Within r2SCAN, monoclinic Nb2VC2 (C2/m) is found to have a formation energy of -0.6 eV atom⁻¹.